1. monoclinic Sr2CaTeO6 in #14: PBEsol density 5.27 g/cm³, energy above competing phases -32 meV/atom
2. antiperovskite Co3SnC: r²SCAN density 9.13 g/cm³, energy above competing phases 148 meV/atom, cohesive energy 4.86 eV/atom, states at Fermi level 0.33 per eV per atom
3. CaHfGeO5 in C2/c: DD-r2SCANH with spin-orbit coupling excess of the least direct gap over the band gap by DD-r2SCANH 0.00 eV
4. cubic TiMnFe4 in #216: r²SCAN net magnetic moment 1.9 μB/atom